DFT results

At the PBEsol level, CuAu₂ (space group Cmcm) shows a density of states within about 0.4 eV of the Fermi energy of 0.282 states/eV per atom.